{"formula": "clean (110) facet of W", "case": "reaction HfCp2Cl2 → HfC10H8Cl* + H* + H* + Cl* (in which further bonds part too; HfCp2Cl2 = dichlorobis(cyclopentadienyl)hafnium), 1.13 nm² slab cell, gas phase at 10 Pa", "xc": "transition-state theory on rev-vdW-DF2//r2SCAN+rVV10", "remark": "this method missed its lab check on sticking probabilities; other bonds change too; the saddle covers only part of the step; the saddle may be that of another motion; with estimated vibrations", "decadic logarithm of the reverse reaction rate constant, k in s⁻¹, at 250 °C": -20.2, "log10 of the reactive sticking coefficient at 250 °C": 0.0}